Computed values

Calculations on Be on Ga's site next to Zr on Ga's site in beta-Ga2O3 [C2/m] (charge +1, spin 1/2, on the Ga site with 4 O at a mean 1.84 Å and the Ga site with 6 O at a mean 2.00 Å, about C1 symmetry, nucleus: Ga with 4 O at 1.83 to 1.88 Å, 3.35 Å from the atom with the most spin) with r2SCAN on HSE06 geometries yield a ⁶⁹Ga quadrupole coupling constant of 21.2 MHz and a spin-up minus spin-down electron count in the atom's Voronoi cell of 0.000 electrons. With r2SCAN on HSE06 geometries, we obtain for the Ca-Mn pair (Ca_Ga–Mn_Ga) in alpha-gallium nitride (charge 0, spin 3/2, about Cs symmetry, nucleus: Ga with 4 N at 1.93 to 1.95 Å, 3.23 Å from the atom with the most spin, mean of 2 alike) (remark: the sign means little, as η is near 1) a ⁶⁹Ga quadrupole coupling constant of 4.25 MHz.